Simulation summary

crystal  theory  remark  result
amorphous Ta0.6Ti0.4O2.3/GaAs heterojunction  r2SCAN with hybrid band edges  a learned potential made the glass; this method failed its lab check  CBM of Ta0.6Ti0.4O2.3 relative to GaAs 0.857 eV; VBM of GaAs relative to Ta0.6Ti0.4O2.3 3.214 eV
1L-HfS2/1L-In2Se3-oct  r2SCAN+rVV10 with HSE06 band edges  -  CBM of HfS2 relative to In2Se3-oct 0.540 eV